Simulation summary

compound & case & theory & remark & core-level Ag 3d5/2 binding energy (from the Fermi level, calibrated to one measured line) [eV] & core-level Ag 3d5/2 binding-energy shift (relative to the substrate's own line) [eV] \\
\hline
bare Ag(111) slab & surface Ag atom (bonded to H and 9 Ag, and to N of the adsorbate; 0.1 Å above the adsorbate-free surface's top heavy atom) beside the adsorbed product of the step N2H4 → NHNH2* + H* (N2H4 dissociates at a bond to H), areal coverage of 0.87 per square nanometer & PBEsol ΔSCF on r2SCAN+rVV10 geometries & the product may have lower forms & 368.09 & -0.23 \\